Computed values

crystal & space group & case & method & remark & result \\
\hline
W & No. 229 & W-site Cr at an edge dislocation with b ∥ ⟨100⟩, Burgers vector b = ⟨100⟩, ξ = ⟨011⟩, glide on (011), linear defect density of 1 per 8.9 Å & r2SCAN on PBEsol geometries & this method missed its lab check & binding energy to the dislocation (positive if they attract) 1.40 eV \\
SiC & No. 216 & molybdenum on the silicon sublattice at the Si-core 90° Shockley partial dislocation, Burgers vector 1/6⟨112⟩, line along ⟨110⟩, glide plane (111), core structure: glide set, with the double-period reconstruction, one defect per 12.3 Å of line & dielectric-dependent r2SCAN hybrid on r2SCAN geometries & the same calculation in r2SCAN missed its lab check in Si & binding energy to the dislocation (positive if they attract, charge +1) 1.02 eV \\